r2SCAN+rVV10 run on Cs2AuIn6 intermetallic (I4/mmm) finished: shear modulus G = 9 GPa, E-modulus = 24 GPa